Simulation summary

## VH (Cccm)
r²SCAN results
density of states within about 0.2 eV of the Fermi level: 0.297 states/eV per atom
mean Fermi velocity: 4.529 10⁵ m/s
Drude plasma energy (mean over directions): 4.960 eV
resistivity times mean free path, ρλ (mean over directions): 10.71 10⁻¹⁶ Ω m²

## ScZrBi (I4/mmm)
AM05 results
density of states within about 0.2 eV of the Fermi level: 0.995 states/eV per atom

## C15 TaCr2, -1% uniaxial deformation along [111]
MN12-SX results
density of states within about 0.2 eV of the Fermi level: 0.483 states/eV per atom

## Ca3ZnAg2 (P4/mmm)
GGA-PBEsol results
density of states within about 0.2 eV of the Fermi level: 0.772 states/eV per atom
Drude plasma energy (mean over directions): 5.869 eV
Drude plasma energy (in the basal plane): 5.797 eV
Drude plasma energy (along c): 6.010 eV
resistivity times mean free path, ρλ (mean over directions): 9.794 10⁻¹⁶ Ω m²
resistivity times mean free path, ρλ (in the basal plane): 9.997 10⁻¹⁶ Ω m²

## LaRhSi2 (R-3m)
PBEsol+SOC results
density of states within about 0.2 eV of the Fermi level: 0.425 states/eV per atom
mean Fermi velocity: 4.276 10⁵ m/s

## Ta3NbRe2 (P4/mmm)
HISS results
density of states within about 0.2 eV of the Fermi level: 0.331 states/eV per atom

## HfTiInAl (P4mm)
MS2 results
density of states within about 0.2 eV of the Fermi level: 0.767 states/eV per atom
mean Fermi velocity: 3.410 10⁵ m/s

## InGdPtGe2 (I-4m2)
GGA-PBEsol results
density of states within about 0.2 eV of the Fermi level: 0.600 states/eV per atom
spin polarisation near the Fermi level: -15.41 %
elastic constant C11: 148.6 GPa
elastic constant C12: 75.55 GPa
elastic constant C13: 79.19 GPa
elastic constant C33: 124.9 GPa

## Ta2Pb (I4/mmm), -2.4% biaxial strain in the (110) plane
GGA-PBEsol results
density of states within about 0.2 eV of the Fermi level: 0.405 states/eV per atom
mean Fermi velocity: 5.175 10⁵ m/s
energy relative to the unstrained cell: 24.25 meV/atom
mean in-plane stress, positive in tension: -8.871 GPa

## nickel nitride (Ni3N) (P6322)
HSE results
density of states within about 0.2 eV of the Fermi level: 0.329 states/eV per atom

## Cu3AuN (Pm-3m)
optB88-vdW results
density of states within about 0.2 eV of the Fermi level: 0.464 states/eV per atom
shear modulus (Hill average): 43.11 GPa
Young's modulus (Hill average): 118.1 GPa
elastic constant C11: 217.6 GPa
elastic constant C12: 118.6 GPa
elastic constant C44: 39.29 GPa

## ReFeCo (P3m1)
GGA-PBEsol results
density of states within about 0.2 eV of the Fermi level: 1.195 states/eV per atom
mean Fermi velocity: 3.224 10⁵ m/s
spin polarisation near the Fermi level: -10.76 %
shear modulus (Hill average): 113.9 GPa
Young's modulus (Hill average): 297.3 GPa
elastic constant C11: 459.5 GPa

## TaIr5 (Cmmm), +1.5% isotropic strain within the (001) plane
LDA (VWN) results
density of states within about 0.2 eV of the Fermi level: 0.651 states/eV per atom

## Ti2Mn2Ru (R-3m)
r2SCAN+SOC results
remark: doubtful
density of states within about 0.2 eV of the Fermi level: 0.865 states/eV per atom
largest spin moment on one atom: 3.508 μB
largest orbital moment on one atom, in size: 0.030 μB

## Ti4BN3 (Pm-3m)
HSE results
density of states within about 0.2 eV of the Fermi level: 0.282 states/eV per atom

## Sr2Cu2Al (Immm), constrained to the Sr2Zn2Al lattice
optB86b-vdW results
density of states within about 0.2 eV of the Fermi level: 0.639 states/eV per atom

## YRh2B2 (Fddd), constrained to the CaRh2B2 lattice
OFR2 results
density of states within about 0.2 eV of the Fermi level: 0.428 states/eV per atom

## CaRuZn2 (P4/mmm)
HSE results
density of states within about 0.2 eV of the Fermi level: 0.336 states/eV per atom
mean Fermi velocity: 3.847 10⁵ m/s
shear modulus (Hill average): 45.91 GPa
Young's modulus (Hill average): 116.3 GPa
elastic constant C11: 132.3 GPa
elastic constant C12: 85.05 GPa

## Ta2AuSi (P4/mmm)
OFR2 results
density of states within about 0.2 eV of the Fermi level: 0.504 states/eV per atom
mean Fermi velocity: 4.551 10⁵ m/s

## TaNiSi (F-43m), under biaxial strain of +2% in the (001) plane, other dimensions fixed
DFT-LDA results
density of states within about 0.2 eV of the Fermi level: 0.764 states/eV per atom
mean Fermi velocity: 3.724 10⁵ m/s
energy relative to the unstrained cell: 16.17 meV/atom
mean in-plane stress, positive in tension: 8.629 GPa

## Sr2Cu (Fm-3m), constrained to the Sr2Rh lattice
TM results
remark: doubtful: the average over energy may be far from the value at the Fermi level itself, and can even change the other way
density of states within about 0.2 eV of the Fermi level: 1.054 states/eV per atom

## La2NiSb (Amm2)
DFT-LDA results
density of states within about 0.2 eV of the Fermi level: 1.007 states/eV per atom
mean Fermi velocity: 2.081 10⁵ m/s

## BaCaAg2Sn2 (Imm2), -2.25% isotropic strain within the (100) plane
DFT-LDA results
density of states within about 0.2 eV of the Fermi level: 0.350 states/eV per atom

## YNi2Zn (R-3m)
r2SCAN-L results
density of states within about 0.2 eV of the Fermi level: 0.591 states/eV per atom
mean Fermi velocity: 4.020 10⁵ m/s